Calculated properties

We ran r2SCAN meta-GGA on grain-boundary Pd in bcc Mo, S3 (112)[1-10] symmetric tilt boundary (one solute per 0.73 nm² of GB, occupying the most loosely packed Mo site) (remark: this method missed its lab check) and found that its segregation energy from a substitutional site in bulk Mo (negative if bound) is -0.43 eV.